DFT results

## bare TiN(100) surface, H2O adsorbed on a full inhibitor layer of 3-hexyne (bound by hexyne → C6H9* + ½ H2; 2.8 per nm²), supercell area of 1.78 nm²
transition-state theory on r²SCAN+rVV10 results
remark: this method missed its lab check on layers' densities and losses
Arrhenius activation energy for molecular desorption (250 °C): 1.08 eV
log10 of the frequency factor for molecular desorption in s⁻¹ at 250 °C: 16.6
150 °C rate constant for desorption as the intact molecule, as log10(k/s⁻¹): 3.8
250 °C rate constant for desorption as the intact molecule, as log10(k/s⁻¹): 6.2
350 °C rate constant for desorption as the intact molecule, as log10(k/s⁻¹): 7.9
450 °C rate constant for desorption as the intact molecule, as log10(k/s⁻¹): 9.1